Calculated properties

* BaPtO2 [Cmcm], electrons: r²SCAN + spin-orbit coupling (remark: The undoped crystal's own electrons and holes change the coefficient by 10 μV/K or more up to 10¹⁸ per cm³ at 900 K, and the second set's often at heavier doping and lower temperature too. Those values hang on the gap, and on giving electrons and holes the same relaxation time. r2SCAN usually makes a gap too narrow. HSE06 gives these bands a gap of 1.85 eV) Seebeck coefficient at 600 K (doping 1e+18 per cm³) -532 μV/K, Seebeck coefficient at 600 K (doping 1e+19 per cm³) -335 μV/K, Seebeck coefficient at 600 K (doping 1e+20 per cm³) -155 μV/K, Seebeck coefficient at 600 K (doping 1e+21 per cm³) -86 μV/K
* NdAgPb [P6<sub>3</sub>mc], n-type carriers: HSE06 Seebeck coefficient at 600 K (doping 1e+18 per cm³) -26 μV/K, Seebeck coefficient at 600 K (doping 1e+19 per cm³) -26 μV/K, Seebeck coefficient at 600 K (doping 1e+20 per cm³) -28 μV/K, Seebeck coefficient at 600 K (doping 1e+21 per cm³) -31 μV/K
* AuBa2N [R-3m], positive charge carriers (holes): r²SCAN + spin-orbit coupling (remark: The undoped crystal's own electrons and holes change the coefficient by 10 μV/K or more up to 10¹⁸ per cm³ at 600 K and up to 10¹⁹ at 900 K, and the second set's often at heavier doping and lower temperature too. Those values, of which some even have their sign reversed, hang on the gap, and on giving electrons and holes the same relaxation time. r2SCAN usually makes a gap too narrow. HSE06 gives these bands a gap of 0.93 eV) Seebeck coefficient at 600 K (doping 1e+18 per cm³) 544 μV/K, Seebeck coefficient at 600 K (doping 1e+19 per cm³) 538 μV/K, Seebeck coefficient at 600 K (doping 1e+20 per cm³) 343 μV/K, Seebeck coefficient at 600 K (doping 1e+21 per cm³) 151 μV/K
* MgZnTe2 [I-42d], holes: r²SCAN + spin-orbit coupling Seebeck coefficient at 600 K (doping 1e+18 per cm³) 598 μV/K, Seebeck coefficient at 600 K (doping 1e+19 per cm³) 400 μV/K, Seebeck coefficient at 600 K (doping 1e+20 per cm³) 212 μV/K, Seebeck coefficient at 600 K (doping 1e+21 per cm³) 76 μV/K
* BaSn2 [P-3m1], electrons: HSE06 + spin-orbit coupling Seebeck coefficient at 600 K (doping 1e+18 per cm³) 28 μV/K, Seebeck coefficient at 600 K (doping 1e+19 per cm³) 13 μV/K, Seebeck coefficient at 600 K (doping 1e+20 per cm³) -111 μV/K, Seebeck coefficient at 600 K (doping 1e+21 per cm³) -75 μV/K
* wurtzite SiC, p-type carriers: r²SCAN + spin-orbit coupling Seebeck coefficient at 600 K (doping 1e+18 per cm³) 678 μV/K, Seebeck coefficient at 600 K (doping 1e+19 per cm³) 480 μV/K, Seebeck coefficient at 600 K (doping 1e+20 per cm³) 285 μV/K, Seebeck coefficient at 600 K (doping 1e+21 per cm³) 117 μV/K
* ordered Hg<sub>0.25</sub>Zn<sub>0.75</sub>O [Pmn2<sub>1</sub>], n-type carriers: r²SCAN + spin-orbit coupling (remark: The undoped crystal's own electrons and holes change the coefficient by 10 μV/K or more up to 10¹⁸ per cm³ at 300 K, up to 10¹⁹ at 600 K and up to 10¹⁹ at 900 K, and the second set's often at heavier doping and lower temperature too. Those values hang on the gap, and on giving electrons and holes the same relaxation time. r2SCAN usually makes a gap too narrow. HSE06 gives these bands a gap of 1.22 eV) Seebeck coefficient at 600 K (doping 1e+18 per cm³) -109 μV/K, Seebeck coefficient at 600 K (doping 1e+19 per cm³) -107 μV/K, Seebeck coefficient at 600 K (doping 1e+20 per cm³) -52 μV/K
* Cu<sub>2</sub>ZnSiSe<sub>4</sub> [I-42m], p-type carriers: r²SCAN + spin-orbit coupling (remark: The undoped crystal's own electrons and holes change the coefficient by 10 μV/K or more up to 10¹⁸ per cm³ at 900 K, and the second set's often at heavier doping and lower temperature too. Those values hang on the gap, and on giving electrons and holes the same relaxation time. r2SCAN usually makes a gap too narrow. HSE06 gives these bands a gap of 1.50 eV) Seebeck coefficient at 600 K (doping 1e+18 per cm³) 652 μV/K, Seebeck coefficient at 600 K (doping 1e+19 per cm³) 456 μV/K, Seebeck coefficient at 600 K (doping 1e+20 per cm³) 270 μV/K, Seebeck coefficient at 600 K (doping 1e+21 per cm³) 133 μV/K